{"compound": "perovskite-phase CaTiO₃ with Zr occupying 6 of the Ti sites in 8 formula units", "system": "single SQS, relaxed to zero stress", "method": "r2SCAN+rVV10", "remark": "not checked against measurements", "ΔE_f w.r.t. 0.25 CaTiO₃ + 0.75 CaZrO₃ (both perovskite) [meV per formula unit]": 60.2}